Computed values

CoMnAs2 (Pmn21); LDA; density of states within about 0.2 eV of the Fermi level 0.899 states/eV per atom; spin polarisation near the Fermi level -61.66 %; largest spin moment on one atom 1.481 μB
AuCuSn2 (Pnnm); MACE-MPA-0 (machine-learned potential); volume 22 Å³/atom